Calculated properties

We ran r²SCAN on La2MgP2 [P4/mbm] and found that its permittivity at 633 nm (ε1) is 8.0 and its permittivity at 633 nm (ε2) is 19.
When orthorhombic HfNiAl2 [Cmcm] is calculated with r²SCAN, the unscreened plasma energy of free electrons is 3.63 eV, the least unscreened plasma energy over polarisations is 3.30 eV, the lowest plasmon is 17.47 eV, the sunlight absorbed by an opaque piece is 45 %, the daylight through a 10 nm film is 22 % and the width of hyperbolic range is 0.00 eV.
We ran r²SCAN on cubic Ca3Ni4Zn4 [I-43m] and found that its interband ε2 (0.5 eV) is 87, its interband ε2 (0.75 eV) is 41, its interband ε2 (1 eV) is 43, its interband ε2 (1.25 eV) is 29, its interband ε2 (1.5 eV) is 19 and its interband ε2 (2 eV) is 11.
When orthorhombic Cs2U2S5 [Cmce] is calculated with r2SCAN+rVV10, the electrons per atom (filled shells, Cs 5p) is 6.0, the band centre from the valence band top (filled shells, Cs 5p) is -8.82 eV, the electrons per atom (filled shells, U 6d) is 2.3, the electrons per atom (filled shells, U 5f) is 2.8, the band centre from the valence band top (filled shells, U 5f) is -0.76 eV and the electrons per atom (filled shells, S 3p) is 4.6.
When monoclinic Cs7Fe2O8 [P2_1/c] is calculated with r2SCAN+U, the other spins edge below the valence band top is 0.69 eV and the other spins edge above the conduction band bottom is 1.30 eV.
When monoclinic Na2Mo2O5(SeO3)2 [C2/c] is calculated with r²SCAN, the hole mass (along c) is 1.4 m_e, the hole mass (along b) is 4.7 m_e and the hole mass (normal to the bc plane) is 33 m_e.
We ran HSE06 on orthorhombic Na5VO4F2 [Amm2] and found that its computed least direct gap is 5.61 eV and its computed band gap with spin-orbit coupling is 5.61 eV.
We ran r2SCAN+U on YCrF5 [P21/c] and found that its nearest neighbours (Cr–F) is 1.95 Å and its nearest neighbours (Y–F) is 2.15 Å.